| Crystal | Space group | Case | Method | Result |
|---|---|---|---|---|
| La3YGa4O12 | R3c | - | DFT-r2SCAN | density 6.97 g/cm³; energy above competing phases 37 meV/atom; cohesive energy 6.02 eV/atom |
| ZnAl2GeN4 | Pmn21 | - | DFT-r2SCAN | density 4.73 g/cm³; energy above competing phases -3 meV/atom; cohesive energy 4.95 eV/atom |
| Cs2Hf7O15 | C2/m | - | DFT-r2SCAN | density 7.45 g/cm³; energy above competing phases 32 meV/atom; cohesive energy 7.18 eV/atom |
| PdTe2Cl6 | P-1 | - | r²SCAN+rVV10 | density 3.79 g/cm³; energy above competing phases 46 meV/atom; cohesive energy 2.62 eV/atom |
| LiNiRhSb | P4/nmm | - | DFT-r2SCAN | density 8.74 g/cm³; energy above competing phases 49 meV/atom; cohesive energy 3.96 eV/atom; states at Fermi level 0.47 per eV per atom |
| Sn3W4S11 | P3 | - | r²SCAN+rVV10 | density 5.91 g/cm³; energy above competing phases 61 meV/atom; cohesive energy 5.05 eV/atom |
| Cs2Au3 | Immm | - | DFT-r2SCAN | density 8.98 g/cm³; energy above competing phases -2 meV/atom; cohesive energy 2.65 eV/atom; states at Fermi level 0.20 per eV per atom |
| ReTcO6 | P4/mmm | - | DFT-r2SCAN | density 6.02 g/cm³; energy above competing phases 3 meV/atom; cohesive energy 5.44 eV/atom; states at Fermi level 0.25 per eV per atom |
| KTiSiO4F | Pna21 | - | DFT-r2SCAN | density 2.95 g/cm³; energy above competing phases 30 meV/atom; cohesive energy 5.92 eV/atom |
| Li2Ge2S5 | Imm2 | - | r²SCAN+rVV10 | density 2.82 g/cm³; energy above competing phases 20 meV/atom; cohesive energy 3.77 eV/atom |
| Ti3VSi4 | Pm | - | DFT-r2SCAN | density 4.46 g/cm³; energy above competing phases 61 meV/atom; cohesive energy 5.37 eV/atom; states at Fermi level 0.52 per eV per atom |
| ReMn2CuSi5 | Cm | nonmagnetic calculation | DFT-r2SCAN | density 7.86 g/cm³; cohesive energy 4.81 eV/atom |
| ordered GeTe0.75S0.25 | C2/m | - | r²SCAN+rVV10 | density 5.47 g/cm³; energy above competing phases 26 meV/atom; cohesive energy 3.45 eV/atom; states at Fermi level 0.04 per eV per atom |
| La3CI6 | P-1 | - | DFT-r2SCAN | density 4.79 g/cm³; energy above competing phases 30 meV/atom; cohesive energy 4.26 eV/atom |
| HgBiSb | C2/m | - | r²SCAN+rVV10 | density 9.72 g/cm³; energy above competing phases 61 meV/atom; cohesive energy 1.98 eV/atom; states at Fermi level 0.22 per eV per atom |
| BaCeP2 | Fd-3m | - | r²SCAN+rVV10 | density 4.91 g/cm³; cohesive energy 4.86 eV/atom |